Formula & Symmetry & System & Theory & Remark & Result \\
\hline
ZnO & P63mc & Na on Zn's site at the I1 stacking fault on (0001), charge -1 & r2SCAN & - & Bader charge of Na (on the site nearest the fault plane) 0.86 e; distance from Na to its nearest atom (on the site nearest the fault plane) 2.181 Å; Bader charge of Na (far from the fault) 0.86 e; distance from Na to its nearest atom (far from the fault) 2.178 Å \\
the reaction Ir(CH2CHCH2)* → Ir* + CH2CHCH2* on IrAl(110) & - & - & non-spin-polarized r2SCAN+rVV10//rev-vdW-DF2 in VASP & the same calculation in rev-vdW-DF2 missed its lab check; these minima needn't be the lowest & forward barrier from the local minimum just before the transition state 0.632 eV; reverse barrier from the local minimum just after the transition state 0.265 eV \\
SiClI3* → SiI3* + Cl* on Co/Si-terminated CoSi(100) & - & - & rev-vdW-DF2 & not checked against measurements; an adsorbate has partly split & reaction energy (each species adsorbed separately) -0.18 eV \\
amorphous InGaZnO4 bearing 6.9 OH groups per square nanometer & - & Cl atom (in Cl5Si2; bonded to Si; one of 5 alike) of reacted Si2Cl6 (split into Cl5Si2 (on O) and Cl (on Ga)), surface coverage 0.86 nm⁻² & r2SCAN+rVV10 & one small patch, and a learned potential made the glass; the surface is metastable, as it has a lower form; other products may be lower & bond length Cl-Si 2.04 Å; height above the adsorbate-free surface's top heavy atom 3.4 Å \\
MnP-type NiSi & Pnma & Mo on Ni's site next to a vacancy of Ni, in the lowest form on its migration path & PBEsol & a rival form or path lies close; not checked against measurements & relaxation volume 2.3 Å³ \\
TiN & Fm-3m & S trapped at a vacancy of Ti, S next to 2 N, including the vacancy's formation, S taken from S2 gas, removed Ti referred to the pure element & PBEsol on rescaled r2SCAN geometries & not checked against measurements & solution energy (without zero-point energy) 7.54 eV; solution energy (with zero-point energy from r2SCAN) 7.59 eV \\
α-cristobalite SiO2(101) with 4.9 single silanols per nm² & - & reaction O-Hf(NEtMe)3* + AcOH → O-Hf(NEtMe)2(OAc)* + HNEtMe (co-reactant's ligand exchange; following O-H* + Hf(NEtMe)4 → O-Hf(NEtMe)3* + HNEtMe; the grafted Hf is bonded to one O and one OH of the surface), 1.63 nm² cell & r2SCAN+rVV10 & this method missed its lab check on barriers; a higher saddle may lie on the way; the saddle may be that of another motion & activation barrier (from the adsorbed state) 0.61 eV; transition-state energy (relative to the separated reactants) -0.27 eV \\
rocksalt MgO with 8 Mg replaced by Sr in a supercell of 16 formula units & - & space group P1, single quasi-random configuration, relaxed stress-free cell & DD-PBE0 on r2SCAN+rVV10 geometries & not checked against measurements & calculated band gap 5.3 eV \\
bare TiSi2 (C54) (001) & - & reaction Ru(dmpd)2 → Ru(dmpd)* + dmpd* (with further changes of bonds; Ru(dmpd)2 = bis(2,4-dimethylpentadienyl)ruthenium), 1.57 nm² supercell & RPBE//r2SCAN+rVV10 & r2SCAN+rVV10 missed its lab check on barriers; a higher saddle may lie on the way; other bonds change too; the saddle may be that of another motion; the slab has a lower form & transition-state energy (relative to the separated reactants) 0.47 eV \\
alpha-GaN & - & W_Ga, chemical potentials referenced to the elemental phases & HSE06 & a hybrid suits this metal reservoir poorly; not checked against measurements & formation energy with Fermi level in mid gap 2.29 eV; most stable charge with Fermi level in mid gap 2 e; formation energy with Fermi level at valence band top (charge +3) -2.38 eV; formation energy with Fermi level at valence band top (charge +2) -0.92 eV; formation energy with Fermi level at valence band top (charge +1) 1.00 eV \\
interstitial N at the (114)[1-10] symmetric tilt grain boundary in C11b MoSi2 & - & one solute atom per 0.81 nm² & PBEsol & not checked against measurements & segregation energy from an interstitial site in bulk MoSi2 (negative if bound) (most stable site) -2.25 eV \\
3C-SiC & F-43m & As_C, q = +1, n_def = 1 × 10²⁰ cm⁻³, no scattering by free carriers & PBEsol (partly with r2SCAN force constants) + T-matrix and Boltzmann transport & the same calculation in r2SCAN missed its lab check on dopants that give free carriers; the defect's scattering is probably a little low; may not be converged in the phonon mesh & lattice thermal conductivity at 300 K (free paths limited by boundaries to 20 nm) 28.9 W/(m K); lattice thermal conductivity at 300 K (free paths limited by boundaries to 100 nm) 62.1 W/(m K); lattice thermal conductivity at 300 K (free paths limited by boundaries to 1000 nm) 102 W/(m K) \\
the gas-phase dissociative electron attachment e⁻ + PMe2 → PMe + CH3⁻ & - & - & ωB97M-V//ωB97X-D3(BJ) & not checked against measurements & thermochemical threshold energy at 0 K 2.90 eV \\
Ag & Fm-3m & (111) surface, outermost Ag atom of a relaxed 1×1 slab, thickness 16.6 Å, interlayer spacing 2.37 Å at the cleavage plane & r2SCAN & - & outward displacement from the bulk site -0.02 Å; lateral displacement from the bulk site 0.00 Å; Bader charge -0.02 e; shortest Ag-Ag distance 2.9 Å \\
SrHfO3 & Pnma & - & r2SCAN+rVV10 with PBEsol's Born charges and ε∞ & - & static permittivity (at 0 K) 28 \\
cleavage of C2H5 adsorbed on NbSi2(10-12) into CH3 and CH2 surface species & - & - & non-spin-polarized r2SCAN+rVV10//rev-vdW-DF2 in VASP & the same calculation in rev-vdW-DF2 missed its lab check; these minima needn't be the lowest & forward barrier from the local minimum just before the transition state 1.882 eV; reverse barrier from the local minimum just after the transition state 0.661 eV \\
dissociative ionization of gas-phase CuFCl by electron impact to give CuCl⁺ + F + 2e⁻ & - & - & PBE0-D3(BJ)//ωB97X-D3(BJ) & not checked against measurements & thermochemical threshold energy at 0 K 13.29 eV \\
monoclinic ZrO2 & - & Cu_Zr, charge +2, spin 3/2, about C1 symmetry, nucleus: Zr with 7 O at 2.04 to 2.36 Å, 2.36 Å from the atom with the most spin & PBEsol on HSE06 geometries & hardly checked against measurements for such a metal; a lower, rearranged state exists; the ground state is unsure; the isotropic part lacks core polarization & axial ⁹¹Zr hyperfine coupling b (A∥ = a + 2b) -0.17 MHz \\
protolytic elimination of HF from TaF5 + N2H4 to form Ta(NH2NH)F4 in the gas phase & - & - & PW6B95-D3(BJ)//ωB97X-D3(BJ) & the same calculation in ωB97M-V missed its lab check on transition metals' reaction enthalpies & reaction enthalpy at 298 K 22.0 kJ/mol \\
formation of SiCl2* and dmap* from SiCl2OCH(CH2N(CH3)2)(CH3)* on the Ni-terminated (100) facet of δ-Ni2Si (indexed with b < a < c) & - & dmap: 1-dimethylamino-2-propoxide & r2SCAN+rVV10//rev-vdW-DF2 & the same calculation in rev-vdW-DF2 missed its lab check; the barrier may be too low, as DFT didn't follow the whole path & activation barrier from the adsorbed reactant 1.34 eV \\
MgO & Fm-3m & Ba on Mg's site & DD-RSH-CAM & - & highest stable charge 3 e; lowest stable charge 0.00 e \\
Mo2N & I41/amd & randomly distributed substitutional H on N sites, 3.1 defects per 100 lattice sites, i.e. 9% of the N sublattice & PBEsol & the perfect host distorts too; even the perfect host changes shape in PBEsol, so it may not keep this structure & root-mean-square displacement of the atoms from their lattice sites 0.07 Å; largest principal strain against the perfect crystal at equal volume (in any cell, uncertain by up to 2 points) 1.7 % \\
NH3 adsorbed on Si(100)-(2×1), with one Cl on each dimer atom & - & coverage 0.85 per nm², intact & RPA+rSE@PBEsol//r2SCAN+rVV10 & not checked against measurements & adsorption energy (negative if bound) -0.27 eV \\
GaI3 on hydroxylated α-Al2O3(0001) with 15.3 bridging OH per nm² & - & undissociated, 0.73 molecules/nm² & r2SCAN+rVV10 & - & shortest bond from adsorbate Ga to surface O 1.93 Å; shortest hydrogen bond (O-H···I, from the surface's H to the acceptor) 2.49 Å; largest change in Ga-I bond length on adsorption 0.104 Å \\
loss of one CH3CH(CH2)CH3 ligand from Al(CH3CH(CH2)CH3)2(acac)* to form Al(CH3CH(CH2)CH3)(acac)* and CH3CH(CH2)CH3* on the Al/Co termination of CoAl(110) & - & acac: acetylacetonate & rev-vdW-DF2 & the program warned about an electronic state; an earlier saddle may be higher & Al-C distance in the transition state (breaking bond) 2.98 Å; magnitude of the transition state's imaginary frequency (rigid slab) 53 cm-1; net Bader charge on the adsorbate in the transition state -1.39 e; zero-point correction to the forward barrier -0.04 eV \\
amorphous indium gallium zinc oxide with an atomic ratio of In:Ga:Zn = 5:1:6 & - & Zn atom (bonded to 4 O; 3.66 Å from the defect) at interstitial H (charge +1; as a hydroxyl; nearest metals Zn at 2.5 Å, Zn at 2.6 Å, In at 2.6 Å, In at 2.6 Å and In at 2.8 Å) & r2SCAN & not checked against measurements; a learned potential made the glass; without the cell's charged background, about 0.2 eV higher per unit of positive charge; with the core hole its sign may differ & initial-state Zn 1s binding-energy shift (relative to its element's mean in the defect-free film) 0.23 eV; initial-state Zn 1s binding-energy shift (relative to the same atom without the defect) 0.00 eV \\
wurtzite GaN with Sc on 25% of the cation sites, with the dopants filling adjacent basal planes in turn & - & stress-free, Ga36Sc12N48 cell & r2SCAN & not checked against measurements & static permittivity perpendicular to c (at fixed strain) 10.81; static permittivity along c (at fixed strain) 11.46 \\
Pt & Fm-3m & O–vacancy complex, O at a site neighboring 3 Pt & PBEsol on rescaled r2SCAN geometries & not checked against measurements; run without spin, though r2SCAN would give the crystal moments & binding energy of interstitial O to the vacancy (positive if they attract, without zero-point energy) 1.17 eV; binding energy of interstitial O to the vacancy (positive if they attract, with zero-point energy from r2SCAN) 1.18 eV \\
Te-site N2 substitutional in a freestanding trigonal-prismatic (2H) MoTe2 monolayer & - & - & dielectric-dependent range-separated hybrid r2SCAN & a charge is only barely stable & most stable charge with Fermi level in mid gap 0.00 e; highest stable charge 2 e; lowest stable charge -1 e \\
diamond-cubic Ge & - & Y_Ge, M_tot = 0 μ_B at q = +1, M_tot = 1 μ_B at q = 0 & HISS & it has rearranged away from the named sites; one charge is never the lowest (negative U); such values missed their lab check & vertical emission energy if radiative (electron capture at charge +1) 0.86 eV; vertical photoionization energy (electron release from charge 0) 0.98 eV; vertical emission energy if radiative (hole capture at charge 0) 0.08 eV; vertical photoionization energy (hole release from charge +1) 0.20 eV \\
breaking of the silicon–silicon bond in Si(GeH3)(SiH3)(OH)-SiH3 (a molecular model of SiGe) by the OH⁻ ion in water & - & 3 additional explicit water molecules, 1 M etchant, associative mechanism & PBE0-D3(BJ)/SMD//B3LYP-D4 & this method missed its lab check & Gibbs energy of the reactant complex relative to the separated reactants (25 °C) -16.1 kJ/mol; Gibbs energy of the first transition state relative to the separated reactants (Si-O forms, 25 °C) 45.7 kJ/mol; Gibbs energy of the first intermediate relative to the separated reactants (adduct, 25 °C) 7.9 kJ/mol; Gibbs energy of the second transition state relative to the separated reactants (Si-Si breaks, 25 °C) 37.5 kJ/mol; Gibbs energy of the second intermediate relative to the separated reactants (with the bond broken and a new group on the center, 25 °C) 11.2 kJ/mol; Gibbs energy of the third transition state relative to the separated reactants (H transfer, 25 °C) 8.1 kJ/mol \\
amorphous HfO2 surface bearing 6.7 OH groups per nm² & - & reaction O-H* + HfCp(OMe)3 → O-Hf(C5H5)(OMe)2* + MeOH (HfCp(OMe)3 = (cyclopentadienyl)trimethoxohafnium), 1.19 nm² supercell & r2SCAN+rVV10 & this method missed its lab check on barriers; one patch of a glass that a learned potential made & activation barrier (from the adsorbed state) 0.91 eV; transition-state energy (relative to the separated reactants) -2.00 eV \\